LuAlB2O6 (C2/c) was studied in DFT-r2SCAN, where its energy of formation equals -3.12 eV per atom.
Within DFT-r2SCAN, ordered VSe<sub>0.25</sub>S<sub>0.75</sub> (P-6m2) is found to have an energy of formation of -1.24 eV per atom.
Within r²SCANh, Li<sub>2</sub>Sr<sub>3</sub>Zn<sub>2</sub>P<sub>4</sub> (P-3m1) is found to have an energy of formation of -1.01 eV per atom.
Within DFT-r2SCAN, K<sub>5</sub>Mo<sub>3</sub>Re<sub>8</sub>O<sub>31</sub> (Amm2) is found to have an energy of formation of -1.93 eV per atom.
Within PBE0, NaPF<sub>6</sub> (sodium hexafluorophosphate) (F-43m) is found to have an energy of formation of -2.85 eV per atom.
Within r²SCAN0, LiBeCl<sub>3</sub> (Cc) is found to have an energy of formation of -1.82 eV per atom.
Within DFT-r2SCAN, RbAlF<sub>3</sub> (Fm-3m) is found to have an energy of formation of -3.02 eV per atom.
Within DFT-r2SCAN, Fe<sub>3</sub>PtB (Pm-3m) is found to have an energy of formation of 0.04 eV per atom.
Within DFT-r2SCAN, TiV<sub>2</sub>Sn (Fm-3m) is found to have an energy of formation of -0.32 eV per atom.
CaIrO3 (Cmcm) was studied in r²SCAN+rVV10, where its energy of formation equals -1.95 eV per atom.
Within r²SCAN+rVV10, Co4Mn5S8Cl2 (P-4m2) is found to have an energy of formation of -0.91 eV per atom.
Ag<sub>2</sub>Ni<sub>2</sub>TiO<sub>5</sub> (Pm) was studied in r²SCAN+U, where its energy of formation equals -1.52 eV per atom.
Within r²SCAN+rVV10, tetragonal BaNi<sub>2</sub>P<sub>4</sub> is found to have an energy of formation of -0.77 eV per atom.
Li<sub>7</sub>N<sub>2</sub>Cl (R-3m) was studied in DFT-r2SCAN, where its energy of formation equals -0.78 eV per atom.
Within DFT-r2SCAN, KTaWO6 (Cm) is found to have an energy of formation of -2.64 eV per atom.
Co<sub>3</sub>Si<sub>4</sub>O<sub>12</sub> (C2) was studied in r²SCAN+U, where its energy of formation equals -2.33 eV per atom.
BaAgAs (P6<sub>3</sub>/mmc) was studied in r²SCAN+rVV10, where its energy of formation equals -0.95 eV per atom.
Mo<sub>4</sub>B<sub>2</sub>C<sub>3</sub> (P6<sub>3</sub>/mmc) was studied in DFT-r2SCAN, where its energy of formation equals -0.22 eV per atom.
Within DFT-r2SCAN, Ba<sub>2</sub>H<sub>3</sub>PO<sub>4</sub>(HPO<sub>3</sub>)<sub>2</sub> (P1) (no spin) is found to have an energy of formation of -2.13 eV per atom.
Within DFT-r2SCAN, Zn2(NH2)F3 (C2) is found to have an energy of formation of -1.59 eV per atom.
CsPt<sub>2</sub>Ga (I-42d) was studied in DFT-PBE, where its energy of formation equals 0.08 eV per atom.
KLa<sub>2</sub>FeO<sub>4</sub> (P-6m2) was studied in r²SCAN+U, where its energy of formation equals -2.73 eV per atom.
Within DFT-r2SCAN, Li3Be2V2F13 (P312) is found to have an energy of formation of -3.26 eV per atom.
RbAgCl<sub>3</sub> (I4/mmm) was studied in r²SCAN+D3, where its energy of formation equals -1.35 eV per atom.